First-principles data

formula & symmetry & system & functional & remark & IP [eV] & measured \\
\hline
vacancy-ordered double perovskite Cs2SnCl6 & Fm-3m & (111) surface, 12.4 Å film & DFT-PBE & - & 6.85 & - \\
In3TeSeS & - & ultrathin sheet & DFT-PBE & doubtful & 5.75 & - \\
wurtzite CuCl & P63mc & (10-10) surface, 9.7 Å film & DFT-PBE & - & 5.38 & - \\
ScHO2 & Cmc21 & sheet, 1 layer & DFT-HSE06 & - & 6.20 & - \\
wurtzite SiGe (10-10) & - & 6.8 Å film, hydrogen-capped & HSE06@PBE & - & 4.94 & - \\
stishovite (silica) & P42/mnm, #136 & (110) facet, 11.8 Å film & HSE06@PBE & - & 9.30 & SiO2 (amorphous): ionisation energy 9.4 eV \\
zabuyelite (Li2CO3) & C2/c & (001) surface, 5.6 Å film & optB88-vdW & - & 6.44 & - \\
NaBiF4 & R-3m & (11-20) surface, 8.0 Å film & HSE06@PBE & - & 7.57 & - \\
orthorhombic CsCNS (100) & Pnma, #62 & 15.9 Å film & DFT-r2SCAN & - & 5.75 & - \\
Hg2SSe & P3m1 & (11-20) surface, 6.4 Å film & DFT-PBEsol & - & 5.67 & - \\
AlN & F-43m & (110) surface, 9.3 Å film & DFT-r2SCAN & - & 5.91 & AlN (P63mc): ionisation energy 9.5 eV (air-exposed epitaxial film, unchanged after sputter and anneal, synchrotron ARUPS) \\
rhombohedral GaAlP2 (11-20) & R3m, #160 & 11.6 Å film & DFT-PBE & - & 5.64 & - \\
trigonal MgZnO2 (11-20) & P3m1, #156 & 9.9 Å film & HSE06@PBE & - & 7.26 & - \\
chalcopyrite AgGaSe2 & I-42d & (110) surface, 8.4 Å film & DFT-PBEsol & - & 5.68 & - \\
monoclinic Sn4SSe2Te & Pm, #6 & ultrathin sheet, 1 layer & RPBE & doubtful & 4.24 & - \\
rhombohedral GeSb2Se2Te2 & R3m, #160 & ultrathin sheet, 1 layer & rev-vdW-DF2 & doubtful & 4.57 & - \\
InAl3N4 & P3m1 & (11-20) surface, 4.8 Å film & DFT-PBEsol & - & 5.28 & - \\
trigonal GaAlNAs (11-20) & P3m1, #156 & 7.2 Å film & PW91 & - & 4.96 & - \\
monoclinic Sc4O3Se2S (100) & C2, #5 & 17.5 Å film & DFT-PBE & doubtful: the cells may differ in a second way, such as a distortion that only some of them made, so their differences needn't come from the stated change & 4.42 & - \\
monoclinic Sb4S3Se3 & Pm, #6 & ultrathin sheet, 2 layers & PBE+D3(BJ) & - & 5.07 & - \\
HfZrSeS3O2 & - & ultrathin sheet & DFT-PBE & doubtful & 5.27 & - \\
trigonal Pb3S2Se (11-20) & P-3m1, #164 & 4.3 Å film & DFT-HSE06 & - & 5.28 & - \\
rhombohedral In2SeS & R3m, #160 & ultrathin sheet, 1 layer & HSE06@PBE & doubtful & 6.78 & - \\
orthorhombic In2GaAs3 (010) & Imm2, #44 & 12.6 Å film & DFT (LDA) & - & 4.83 & - \\